Calculated properties

Calculations on an O atom (neighbours Ga at 1.80 Å (which has 4 O), In at 2.13 Å (5 O), In at 2.20 Å (5 O); 2.74 Å from the defect) at an O vacancy (charge 0; the missing O was bonded to 2 In and 2 Ga; nearest metals Ga at 1.8 Å, In at 1.9 Å, Ga at 2.4 Å, In at 2.6 Å and Ga at 3.4 Å) in low-density a-InGaZnO4 model with ρ = 5.53 g·cm⁻³ (smeared by 1 eV, energy axis anchored to the peak position measured for ZnO) with r2SCAN with half a core hole (remark: not checked against measurements; a learned potential made the glass) yield an O K-edge absorption intensity at the top of peak 1 of 3 (as a cross section) of 0.98 Mb, an O K-edge XAS peak cross-section (peak 2 of 3) of 1.16 Mb and an O K-edge NEXAFS cross section at the 3rd of 3 maxima of 0.50 Mb.